First-principles data

* AcNi2 intermetallic (space group P6/mmm, No. 191): r2SCAN volume 20.6 Å^3/atom
* HgZn7(O2)8 (space group R-3): r²SCANh volume 10.0 Å^3/atom
* calcium tin nitride (Ca8SnN2) (space group Immm, No. 71): optB86b-vdW volume 27.4 Å^3/atom
* Co2MnGa intermetallic (space group P4/mmm, No. 123): r2SCAN volume 11.5 Å^3/atom
* HoNi5Ga7 intermetallic (space group Imm2, No. 44): r2SCAN volume 13.7 Å^3/atom
* Ti4GaN3H2 (space group P63/mmc, No. 194), nonmagnetic calculation: r2SCAN volume 9.2 Å^3/atom
* scandium magnesium cobalt boride (ScMgCo4B4) (space group Cmmm, No. 65): r2SCAN volume 9.9 Å^3/atom
* half-Heusler MgLiSb: r2SCAN volume 24.3 Å^3/atom
* magnesium tin fluoride (Mg2SnF6) (space group P-31m, No. 162): HSE06 volume 13.8 Å^3/atom
* potassium bismuth telluride (KBiTe2) (space group R-3m, No. 166): PBEsol volume 36.0 Å^3/atom
* Li4Ge2O5 (space group Cm, No. 8), nonmagnetic calculation: HSE06 volume 11.4 Å^3/atom
* Mg2RhZn3 intermetallic (space group R-3m, No. 166): r2SCAN volume 15.6 Å^3/atom